crystal & space group & functional & result \\
\hline
Al2 La1 Zn2 & I4/mmm & r²SCAN & absolute value of eQV_zz/h at the zinc nucleus 11.1 MHz; highest pure quadrupole resonance frequency of zinc 3.32 MHz; electric field gradient Vzz at Al 0.21 ×10²¹ V/m²; quadrupole asymmetry parameter for aluminum 0.00; absolute value of eQV_zz/h at the aluminum nucleus 0.758 MHz; highest pure quadrupole resonance frequency of aluminum 0.227 MHz \\
Ga1 Hf4 Se8 & R-3m & r²SCAN+rVV10 & electric field gradient Vzz at Ga -0.36 ×10²¹ V/m²; quadrupole asymmetry parameter for gallium 0.00; absolute value of eQV_zz/h at the gallium nucleus 1.47 MHz; highest pure quadrupole resonance frequency of gallium 0.736 MHz \\
Au2 Mg1 Pd5 & Pbam & r²SCAN & density of states at the Fermi level with spin-orbit coupling 0.67 per eV per atom \\
Hg1 P1 Sb1 Sn3 & P2_1/m & r²SCAN+rVV10 & spectral width of the indefinite-permittivity range 0.00 eV; interband ε2 averaged over 800–2500 nm 49 \\